Simulation summary

According to LAK on r2SCAN geometries, a Ga atom (bonded to 6 O; 3.74 Å from the defect) at interstitial H (charge -1; as H on metal; nearest metals Ga at 1.7 Å, In at 2.0 Å, Ga at 3.1 Å, Ga at 3.2 Å and Ga at 3.2 Å) in amorphous InGaO_x (In/Ga = 1/5) (remark: such values missed their lab check; a learned potential made the glass; usually not the lowest form at this charge; includes a lasting rearrangement of the glass) has a ⁷¹Ga quadrupole coupling C_Q (eQV_zz/h) of -8.2 MHz.
At the r2SCAN level, interstitial H in amorphous In-Ga-Zn oxide (In:Ga:Zn = 3:1:1) (mean over O sites bonded to 3 In + 1 Ga) (remark: a learned potential made the glass; not checked against measurements) shows a ΔE_site relative to the average oxygen site (charge +1) of 0.29 eV.
At the r2SCAN level, an O atom (bonded to 2 In and 2 Zn; to 2 In and 1 Zn without the defect; 2.89 Å from the defect) at an O vacancy (charge 0; the missing O was bonded to 1 In and 2 Ga; nearest metals Ga at 1.5 Å, In at 1.7 Å, Ga at 2.5 Å, Zn at 3.3 Å and In at 3.4 Å) in InGaZnO4 (amorphous, low density, 5.53 g/cm³) (remark: not checked against measurements; a learned potential made the glass; with the core hole its sign may differ) shows an initial-state chemical shift of the O 1s binding energy from its mean in the defect-free film of -0.24 eV and an O 1s binding energy shift without final-state effects, relative to the same atom in the absence of the defect of -0.17 eV.
According to r2SCAN, an unsupported Ø 1.35 nm nanowire with [100] axial orientation, made of copper (Cu) [Fm-3m] (45 atoms per repeat) has a broken-bond fraction of the ideal bulk-truncated structure (bulk bonds ≤ 3.03 Å) of 19 % and a proportion of under-coordinated atoms in the unrelaxed, as-cut geometry of 53 %.
At the r2SCAN level, a near-interface Ge DB (three Ge back bonds) with extra H in Al2O3/Ge(001) (0.3 Å into the Ge from interface 1, the upper (001) face of Ge against Al2O3) (remark: one site in one model; includes a wider rearrangement of the stack; a lower structure may be missing; not checked against measurements) shows an E_bind (isolated H atom reference, EF = E_VBM(Ge), > 0 if bound) of 1.59 eV, a H detachment energy to a free atom (electron chemical potential at Ge midgap, positive if bound) of 1.72 eV and an Eb vs. free H atom (EF = EC of Ge, positive if bound) of 1.86 eV.
At the RPBE//rev-vdW-DF2 level, the reaction Mo((CH3)3CN)2(N(CH3)2)2* → Mo((CH3)3CN)2(N(CH3)2)* + N(CH3)2* on Si-terminated tetragonal MoSi2(112) (remark: the saddle has no imaginary mode on a rigid slab; the barrier may be too low, as DFT didn't follow the whole path) shows an activation energy from the adsorbed reactant of 0.23 eV and an Ea,app (from the gas-phase reactant) of 0.18 eV.
At the detailed balance with unit sticking on rev-vdW-DF2 level, SiI2(ads) on CoSi2(111) with Si termination (remark: this method missed its lab check on binding energies) shows a base-10 logarithm of the desorption rate constant in s⁻¹ at 200 °C of -7.7, a base-10 logarithm of the desorption rate constant in s⁻¹ at 300 °C of -3.4 and a base-10 logarithm of the desorption rate constant in s⁻¹ at 400 °C of -0.3.
According to LDA, GaN (wurtzite), Lu content 8.33% of cation sites (stress-free, one quasi-random Ga44Lu4N48 cell, single domain) (remark: the same calculation in r2SCAN+rVV10 missed its lab check) has a piezoelectric tensor component d33 of 4.4 pm/V, a piezoelectric tensor component d31 of -2.1 pm/V, a piezoelectric tensor component d15 of -3.5 pm/V and a d33,f (clamped film, along c) of 3.03 pm/V.
According to r2SCAN+rVV10, the TaCl5/MgO(100) adsorption system with a bare substrate (coverage 0.71 per nm², intact) (remark: not checked against measurements; a bond of the surface opens) has an adsorption energy (negative if bound) of -2.82 eV.
According to rev-vdW-DF2//r2SCAN+rVV10, the etch step (*O)SiF3 + CF2(g) → SiF3-CF2-*O (CF2 inserting into the Si-O back bond; once the site has reacted with 1 HF) on amorphous SiO2 with 4.1 F per nm² (at a site with one Si that starts bonded to F at 1.56, F at 1.57, F at 1.57 and O at 1.61 Å, whose 1.61 Å bond breaks, 1.45 nm² cell) (remark: not checked against measurements; one patch of a glass that a learned potential made; one site of one small amorphous model; the surface is metastable, as it has a lower form) has an adsorption energy E_ads before reaction (negative = exothermic) of -0.14 eV and a relative energy of the product (separated reactants = 0) of -1.00 eV.
According to scalar-relativistic r2SCAN, an isolated neutral Sr–Pt atom pair (lowest electronic state found, the interaction energy over the bare nuclei's repulsion) (remark: not checked against measurements; lacks spin-orbit coupling, which matters here) has a Coulomb screening factor for atoms 1.8 Å apart of 6e-05, a Coulomb screening factor for atoms 2 Å apart of -0.000112 and a Coulomb screening factor for atoms 2.2 Å apart of -0.000195.
At the B2GP-PLYP-D3(BJ)//ωB97X-D3(BJ) level, cleavage of the VO2–OH bond in gas-phase VO2(OH) (remark: not checked against measurements) shows a bond dissociation energy (BDE) at 0 K of 5.04 eV.
According to r2SCAN+rVV10, an unsupported (100) nanosheet comprising 2 cationic layers of orthorhombic Pca21-ZrO2 (polar axis c, with 2 × (O replaced by 2 F) on each face per 26 Å² cell) (remark: not checked against measurements) has an interlayer spacing between cation layers 1 and 2 (numbered from the surface, averaged over both faces) of 2.682 Å.
According to r2SCAN+rVV10, the reaction O-H* + HfCp(NMe2)3 → O-Hf(C5H5)(NMe2)2* + HNMe2 (HfCp(NMe2)3 = (cyclopentadienyl)tris(dimethylamido)hafnium) at a full inhibitor layer of butylphosphonic acid (bound by BuPO3H2 + OH* → PC4H10O3* + H2O; 3.3 per nm²) on a-HfO2 slab with 6.7 surface OH per nm² (1.19 nm² cell) (remark: not checked against measurements; from a constrained structure, not a true saddle; one patch of a glass that a learned potential made) has a saddle-point energy relative to the isolated reactants of 3.94 eV, an Ea from the adsorbed state of 4.80 eV and an inhibitor-induced shift in transition-state energy (inhibited minus uninhibited surface, each at its best site) of 5.67 eV.
At the transition-state theory on rev-vdW-DF2 level, a single Cl adatom on bare β-Mo2N(001) (remark: the same calculation in r2SCAN+rVV10 missed its lab check on barriers) shows a site-to-site jump frequency per path along the second-easiest direction at 25 °C of 1.9e+07 s⁻¹, a site-to-site jump frequency per path along the second-easiest direction at 100 °C of 1.9e+08 s⁻¹, a site-to-site jump frequency per path along the second-easiest direction at 250 °C of 2.6e+09 s⁻¹ and a site-to-site jump frequency per path along the second-easiest direction at 400 °C of 1.1e+10 s⁻¹.
According to ωB97X-D3(BJ), gaseous La(SH)⁺ (doublet, cation of: (sulfanyl)lanthanum) has a Hirshfeld atomic charge of La of 1.15 e, a Hirshfeld (stockholder) charge of the sulphanyl (SH) ligand of -0.15 e, a net Hirshfeld spin population at the La site of 0.98 and a Hirshfeld spin population on the sulfanyl ligand of 0.02.